Crystal & Space group & Method & Remark & v_t (polycrystal) [km/s] & θ_D from the mean sound velocity [K] \\
\hline
monoclinic Na2LaSbTeS3 & Pm, no. 6 & PBEsol & - & 2.195 & 246.6 \\
orthorhombic In8Ge2Sb4SeS & Amm2, no. 38 & PET-OMat-S (machine-learned potential) & - & 1.875 & 193.8 \\
Y2Sc2GeBiTe2 & P2/m & PET-MAD-S 1.6 (machine-learned potential) & - & 2.486 & 272.2 \\
triclinic TiVWFe5Co4 & P1, no. 1 & PET-OMat-S (machine-learned potential) & - & 2.567 & 372.5 \\
tetragonal MoWPt6Cu4 & I4/mmm, no. 139 & SevenNet-0 (machine-learned potential) & - & 1.830 & 252.8 \\
Y6Ni2LiCu3Al6 & P-6 & PET-OMat-S (machine-learned potential) & - & 2.565 & 319.2 \\
monoclinic PtAuAg10 & Cm, no. 8 & PET-OMAD-S (machine-learned potential) & - & 1.859 & 244.6 \\
monoclinic Y5Ga3Ge & Cm, no. 8 & MACE-MPA-0 (machine-learned potential) & - & 2.669 & 302.7 \\
FeIr5In4 & P4/mmm & r2SCAN & - & 2.128 & 281.9 \\
monoclinic HfTiW2As4 & Cm, no. 8 & PET-OMAD-S (machine-learned potential) & - & 2.729 & 351.4 \\
La3MnInS7 & P63 & PBEsol & not the ground state & 2.300 & 269.5 \\
orthorhombic Ti3TaNb2GeSi2 & Amm2, no. 38 & PET-MAD-S 1.6 (machine-learned potential) & - & 3.450 & 453.8 \\
tetragonal AlRh7Ni6Ag2 & I-42m, no. 121 & MACE-MPA-0 (machine-learned potential) & - & 2.682 & 376.6 \\
Sr3CaPd4Cu2Ge6 & Cm & PET-OMat-S (machine-learned potential) & - & 2.025 & 244.4 \\
monoclinic La2Sc2N2O3 & Cm, no. 8 & MACE-MPA-0+D3(BJ) (machine-learned potential) & - & 2.857 & 383.0 \\
SrCaAg4Al4 & Imma & PET-MAD-S 1.6 (machine-learned potential) & - & 2.053 & 247.3 \\
monoclinic Ta3NbNi4Si4 & Pm, no. 6 & r2SCAN & - & 3.225 & 453.1 \\
orthorhombic HfNbPt14 & Cmmm, no. 65 & PET-MAD-S 1.6 (machine-learned potential) & - & 2.033 & 271.6 \\
orthorhombic SrCa2PdAl3Ge2 & Amm2, no. 38 & r2SCAN & - & 3.280 & 389.6 \\
monoclinic BaSrIn4P4 & P2/m, no. 10 & PET-MAD-S 1.6 (machine-learned potential) & - & 2.576 & 282.5 \\
tetragonal TiTaNbMn3 & I4/mmm, no. 139 & MACE-MPA-0 (machine-learned potential) & - & 3.071 & 424.8 \\
orthorhombic Ti3Ta2NbGeSi2 & Amm2, no. 38 & r2SCAN & - & 3.332 & 439.3 \\
cubic Cr12Pd3Rh & Fm-3, no. 202 & PET-OMat-S (machine-learned potential) & - & 2.684 & 382.9 \\
Mn4Co3Ni & Fmm2 & MEAM (force field) & - & 2.629 & 389.7 \\
monoclinic Li2NbO3 & C2/m, no. 12 & PBEsol & - & 3.898 & 609.2 \\
monoclinic Ir4YBiO12 & C2/m, no. 12 & PBEsol & doubtful & 2.391 & 345.2 \\
Fr4Na3LiTe4 & I-42m & PET-MAD-S 1.6 (machine-learned potential) & - & 1.094 & 106.2 \\
monoclinic Cs2Ga2P2O & C2/m, no. 12 & PBEsol & - & 2.206 & 251.0 \\
HoFe3BC & P63/mmc & PET-OMat-S (machine-learned potential) & - & 3.486 & 527.0 \\
orthorhombic Mg6Si3Ge & Amm2, no. 38 & PET-OMAD-S (machine-learned potential) & - & 3.201 & 398.0 \\
Zr2Hf4SeS & Amm2 & r2SCAN & - & 2.388 & 294.1 \\
monoclinic Co8CuIrAl10 & P2/m, no. 10 & SevenNet-l3i5 (machine-learned potential) & - & 3.270 & 476.0 \\